DFT results

Q: What does r2SCAN give for LuF3 [Pm-3m]?
A: The V_zz at the Lu nucleus is 0.00 ×10²¹ V/m², the V_zz at the F nucleus is 4.56 ×10²¹ V/m² and the η of the EFG at F is 0.00.